Formula	Space group	Theory	Remark	Net moment [μB/atom]
BaThS2	R-3m	r2SCAN	-	0.0
monoclinic Rh2SbTe3	#7	r2SCAN	-	0.0
cubic ScRhSe	#216	r2SCAN	-	0.0
TiSiS	P4/nmm	PBEsol	-	0.0
orthorhombic YPt4Cu6Au2	#71	r2SCAN	-	0.0
triclinic Ca15Hf2Ti13Tc2O48	#1	r2SCAN	the magnetic order is undecided	0.0
thortveitite-type Mg2As2O7	-	r2SCAN	-	0.0
cubic RbAl5CSe6	#216	r²SCAN+rVV10	-	0.0
tetragonal Li2Zn2S3	#137	r2SCAN	-	0.0
cubic Sr3IrO6	#205	r²SCAN+rVV10	-	0.0
monoclinic CuAl3Si2O9	#8	rev-vdW-DF2	-	0.0
tetragonal AgCdZnAlS4	#82	r²SCAN+rVV10	-	0.0
CaYCuHgO4	P2/m	HSE06	-	0.0
triclinic HgSbTeF7	#2	r²SCAN+rVV10	-	0.0
orthorhombic CuMgZn10S11Cl	#26	r²SCAN+rVV10	-	0.0
orthorhombic AcRuO3	#62	r²SCAN+U	-	0.0
tetragonal La6Sc4Ga3Al2BO24	#122	HSE06	-	0.0
monoclinic Hf4Ta2TlB8Bi	#15	r2SCAN	-	0.0
Cd2SiSeF6	I-42d	r2SCAN	-	0.0
tetragonal CsTa34S4	#123	r2SCAN	-	0.0
tetragonal CsRbSc2O4	#99	r²SCAN+rVV10	-	0.0
orthorhombic MnFe4Co2Al	#51	r2SCAN	-	0.0
cubic ordered InSb0.125P0.875	#216	r²SCAN+rVV10	-	0.0
ScTiCo2Si2	P21/c	r2SCAN	-	0.0